r2SCAN+rVV10 predicts that AlEt3 adsorbed on Ir(111), with a quarter layer of O in fcc hollows (2×2) (coverage 0.98 per nm², intact) (remark: at best metastable, as a reacted form is lower in r2SCAN+rVV10) has a length of the shortest adsorbate-to-surface H-Ir bond of 1.93 Å, a length of the shortest adsorbate-to-surface Al-O bond of 1.86 Å, a maximum change in C–H bond length upon adsorption of 0.060 Å, a maximum change in Al–C bond length upon adsorption of 0.041 Å and a largest change in C-C bond length on adsorption of -0.025 Å.